| Crystal | Symmetry | Case | Theory | Lowest q = 0 optical phonon frequency ν_opt (minus sign if imaginary) [1/cm] |
|---|---|---|---|---|
| LiCuSc2S4 | I-42m | on the lattice of LiCuSc2Se4 | SevenNet-0 (machine-learned potential) | 47.53 |
| Co2Pt8ZnCd | I4/mmm, tetragonal | - | MACE-MPA-0 (machine-learned potential) | 54.16 |